Within PBEsol, cubic Mo1 Ru1 V2 (Fm$\bar{3}$m) (remark: without LO-TO splitting) is found to have a highest optical phonon frequency at Γ of 250 cm^-1.